{"formula": "ZnP4", "sg": "P41212", "xc": "r²SCAN", "atomization energy per atom [eV per atom]": 3.15, "ρ_calc [g cm⁻³]": 3.43}